DFT results

r2SCAN gives a free-standing 1.14 nm thick (001) film of tetragonal tantalum phosphide in I4<sub>1</sub>md, #109 (8 atomic layers, unlike faces with the top one Ta-terminated) (remark: magnetic here, unlike the bulk, perhaps spuriously) a relaxed interlayer spacing d_1,2 (layers numbered from the top) of 0.761 Å, a relaxed interlayer spacing d_2,3 (layers numbered from the top) of 1.933 Å and a relaxed interlayer spacing d_3,4 (layers numbered from the top) of 0.965 Å.